DFT results

A sheet of NiO2 (space group R-3m) (3 layers) was studied in TASK, where its harmonic average of the effective mass of holes over crystal directions equals 3.344 mₑ.
triclinic molybdenum tungsten osmium telluride (Mo$_{3}$WOs$_{2}$Te$_{8}$) (space group P1, #1) was studied in PBEsol+U, where its harmonic average of the effective mass of holes over crystal directions equals 0.489 mₑ.
TiBr2 (space group Cm) was studied in r2SCAN+D3(BJ) (remark: doubtful), where its harmonic average of the effective mass of holes over crystal directions equals 0.859 mₑ.
A sheet of monoclinic Bi$_{2}$Sb$_{4}$Se$_{3}$Te$_{6}$ (space group Cm, #8) (2L) was studied in r2SCAN+D3(BJ)-ATM, where its harmonic average of the effective mass of holes over crystal directions equals 0.457 mₑ.
triclinic InAlGaAs$_{2}$Sb (space group P1, #1) was studied in r2SCAN+rVV10, where its harmonic average of the effective mass of holes over crystal directions equals 0.134 mₑ and its mixing enthalpy with respect to Cm InAl$_{2}$As$_{2}$Sb and Cm InGa$_{2}$As$_{2}$Sb equals 1.788 meV/atom.
Within LDA, monoclinic KGeF$_{3}$ (space group P2$_{1}$/m, #11) (remark: doubtful) is found to have a harmonic average of the effective mass of holes over crystal directions of 3.688 mₑ.
tetragonal BeCdGe$_{2}$As$_{4}$ (space group I$\bar{4}$, #82) was studied in PBEsol, where its harmonic average of the effective mass of holes over crystal directions equals 0.084 mₑ, its Hill shear modulus equals 38.43 GPa, its Young's modulus E in the Hill approximation equals 97.01 GPa, its highest zone-center phonon frequency of the computed cell equals 484.5 1/cm, its mixing enthalpy with respect to I$\bar{4}$2d CdGeAs$_{2}$ and I$\bar{4}$2d BeGeAs$_{2}$ equals 32.31 meV/atom and its VRH Poisson's ratio equals 0.262.
tetragonal K$_{2}$Cu$_{2}$Si$_{3}$C (space group I4mm, #107) was studied in MS2, where its harmonic average of the effective mass of holes over crystal directions equals 0.724 mₑ.
hexagonal rubidium zinc phosphide (RbZnP) (space group P$\bar{6}$m2, #187) was studied in SG4, where its harmonic average of the effective mass of holes over crystal directions equals 0.235 mₑ.
Within r2SCAN+D3(BJ), orthorhombic barium lead oxide (BaPbO$_{2}$) (space group Pmc2$_{1}$, #26) (remark: doubtful) is found to have a harmonic average of the effective mass of holes over crystal directions of 0.520 mₑ.
tetragonal Rb$_{2}$GeBr$_{2}$I$_{2}$ (space group I4/mmm, #139) was studied in r²SCAN, where its harmonic average of the effective mass of holes over crystal directions equals 0.176 mₑ.
Within LDA, monoclinic Mg$_{2}$SeIBr (space group C2/m, #12) (remark: doubtful) is found to have a harmonic average of the effective mass of holes over crystal directions of 0.528 mₑ.
orthorhombic SrSO$_{2}$ (space group Aea2, #41) was studied in r²SCAN, where its harmonic average of the effective mass of holes over crystal directions equals 1.687 mₑ, its Hill shear modulus equals 18.68 GPa, its Young's modulus E in the Hill approximation equals 50.74 GPa, its VRH Poisson's ratio equals 0.358, its polycrystalline longitudinal sound velocity equals 4.691 km/s and its aggregate shear-wave velocity V$_{S}$ equals 2.204 km/s.
A sheet of InSbTe3 (space group Pnma) (1 layer) was studied in rVV10, where its harmonic average of the effective mass of holes over crystal directions equals 0.334 mₑ.
Within SCAN+rVV10, monoclinic magnesium lead iodide (MgPb$_{2}$I$_{6}$) (space group C2/m, #12) is found to have a harmonic average of the effective mass of holes over crystal directions of 0.773 mₑ.
rhombohedral Sr$_{2}$La$_{2}$CoTe$_{2}$O$_{12}$ (space group R$\bar{3}$, #148) was studied in r²SCAN (remark: doubtful), where its harmonic average of the effective mass of holes over crystal directions equals 7.719 mₑ.
Within PBEsol, monoclinic MgCdAgInS$_{4}$ (space group Cm, #8) (remark: doubtful) is found to have a harmonic average of the effective mass of holes over crystal directions of 0.321 mₑ.
Al4PAsSb2 (space group P3m1) was studied in EV93, where its harmonic average of the effective mass of holes over crystal directions equals 0.297 mₑ.
Within vdW-DF, a sheet of BiSbSeTe2 (space group Cm) (1 layer) is found to have a harmonic average of the effective mass of holes over crystal directions of 0.479 mₑ.
trigonal potassium silver rhenium bromide (KAgReBr$_{6}$) (space group P312, #149) was studied in PBEsol (remark: doubtful), where its harmonic average of the effective mass of holes over crystal directions equals 2.447 mₑ.
Within r2SCAN+rVV10, a sheet of monoclinic SnSSe (space group C2/c, #15) (layer number N = 1) is found to have a harmonic average of the effective mass of holes over crystal directions of 0.627 mₑ.
tetragonal Na$_{2}$TlPO$_{4}$ (space group I$\bar{4}$2m, #121) was studied in r2SCAN+D3(BJ) (remark: doubtful), where its harmonic average of the effective mass of holes over crystal directions equals 0.864 mₑ.
Within HSE06, SnSiS3 (space group R3c) is found to have a harmonic average of the effective mass of holes over crystal directions of 0.378 mₑ.
trigonal InNO$_{2}$ (space group P3$_{1}$21, #152) was studied in MGGAC, where its harmonic average of the effective mass of holes over crystal directions equals 0.769 mₑ.